{"formula": "CoMo₅Nb₆", "sg": "No. 71", "xc": "r²SCAN", "D(E) averaged from about 0.4 eV below to about 0.4 eV above E_F [states/eV per atom]": 0.630}
{"formula": "CoTeI", "case": "neutral Te antisite on the I site in a sheet, 36 atoms per supercell, pure elements as reference", "xc": "GGA-PBEsol", "energy of formation [eV]": 0.98}
{"formula": "AuPdPtTi", "sg": "No. 119", "case": "(100) facet, t_film = 5.9 Å", "xc": "r2SCAN+SOC", "remark": "doubtful: it includes the strain energy of another functional's geometry", "surface energy per unit area [J/m2]": 2.11}
{"formula": "SnSSe", "sg": "No. 160", "case": "neutral S monovacancy (site 2 of 2), cell size N_atoms = 24", "xc": "r²SCAN", "mean radial displacement of the defect's first coordination shell (positive outward) [Å]": 0.056, "maximum host-atom displacement [Å]": 0.532}
{"formula": "Al₃Ag₂Sr", "sg": "No. 191", "case": "substitutional Zn impurity at the Ag site, 1 out of 12", "xc": "HSE06", "remark": "doubtful", "D(E) averaged from about 0.4 eV below to about 0.4 eV above E_F [states/eV per atom]": 0.219}
{"formula": "In₆NiRh₅", "sg": "No. 10", "case": "(001) facet, t_film = 20.5 Å", "xc": "HSEsol", "calculated E_gap [eV]": 0.00}
{"formula": "Al₂In₂P₃As", "sg": "No. 156", "case": "(112̄0) facet, t_film = 6.1 Å", "xc": "HSE06", "calculated minimum direct band gap [eV]": 1.893}
{"formula": "cobalt(III) selenide", "sg": "No. 167", "case": "(0001) facet, t_film = 5.2 Å", "xc": "MS-PBEl", "remark": "doubtful", "electron work function [eV]": 5.39}
{"formula": "In₃CuRh₂La₃", "sg": "No. 157", "case": "neutral Cu antisite on the In site, 27 atoms per supercell, pure elements as reference", "xc": "r²SCAN", "energy of formation [eV]": 1.26}
{"formula": "ZnMnF₄", "sg": "No. 30", "case": "neutral Zn antisite on the Mn site, cell size N_atoms = 24", "xc": "HSE06", "remark": "not the ground state", "mean radial displacement of the defect's first coordination shell (positive outward) [Å]": -0.058, "maximum host-atom displacement [Å]": 0.082}
{"formula": "HfTiSe2Te2", "sg": "P-3m1", "case": "neutral Te vacancy, 54-atom cell", "xc": "optB86b-vdW", "D(E) averaged from about 0.4 eV below to about 0.4 eV above E_F [states/eV per atom]": 0.562}
{"formula": "AlCr₅", "sg": "No. 65", "case": "substitutional Ge impurity at the Al site, 1 out of 4", "xc": "LDA (VWN)", "remark": "doubtful: the moment doesn't fit the electron count, so bands are partly filled on this k-mesh", "M_tot per cell [μ_B]": 10.76, "largest local spin magnetic moment μ_spin [μ_B]": 1.754}